{"compound": "MgBiSb", "space_group": "I4/mmm", "system": "spin-paired calculation", "method": "r²SCAN+rVV10", "calculated VBM–CBM gap [eV]": 0.0}
{"compound": "Ca3TeO6", "space_group": "P21/c", "system": "gap: HSE06, wavelength: 589, thickness: 500", "method": "r2SCAN", "calculated Kane energy at the minimum direct band gap [eV]": 0.00}
{"compound": "PbTi3O7", "space_group": "P21/m", "method": "G0W0 from r²SCAN (with r²SCAN's spin-orbit coupling added)", "calculated min. direct gap (G0W0, incl. SOC) [eV]": 4.08, "calculated E_g,dir − E_g (G0W0+SOC) [eV]": 0.37}
{"compound": "Ta2Se", "space_group": "P4/nmm", "system": "(001) facet", "method": "r²SCAN+rVV10", "surface energy [J m⁻²]": 0.3}
{"compound": "BaZn2O3", "space_group": "Cmc21", "system": "(110) facet", "method": "r2SCAN", "surface energy [J m⁻²]": 0.7}
{"compound": "LiGdMo2O8", "space_group": "P2/c", "system": "(010) facet", "method": "r2SCAN", "surface energy [J m⁻²]": 0.4}
{"compound": "LiNiPO4", "space_group": "Pnma", "method": "r²SCAN+rVV10", "formation energy from the elements [eV atom⁻¹]": -2.2}
{"compound": "NdZnAsO", "space_group": "P4/nmm", "method": "HSE06", "crystal density [g/cc]": 6.72, "decomposition energy (negative if stable) [meV atom⁻¹]": -78}